First-principles data

Calculations on monoclinic Hf2ZrTiSe8 (#3) with r²SCAN+D3(BJ) yield a shortest distance from Ti to its first shell of neighbours of 2.576 Å and a longest distance from Ti to its first shell of neighbours of 2.590 Å.